r²SCAN predicts that cerium plutonium oxide (CePu2O6) in P-3m1, no. 164 has an effective density of valence states at 300 K of 7.3e+19 per cm³, a distance to the next valence band of its spin of 0.40 eV and a distance to the valence top of the other spin of 1.74 eV.